DFT (r2SCAN) run on Ni segregant at the Al-terminated Cu(111)/α-Al2O3(0001) coincidence interface, most stable site, one solute atom per 0.72 nm², matched at 13:4 surface cells, rotated by 13.9°, Al2O3 strained by -4.2% and -4.2% (remark: an idealized interface, with no sites tried inside the Al2O3) finished: closest Ni-O separation at the solute atom = 1.97 angstrom, closest Ni-Cu separation at the solute atom = 2.29 angstrom, closest Ni-Al separation at the solute atom = 2.62 angstrom, Bader charge on the Ni solute atom = 0.56 e, Hirshfeld-partitioned magnetic moment of solute Ni = 1.23 μ_B, atomic volume of the Ni solute (Voronoi) = 11.4 Å^3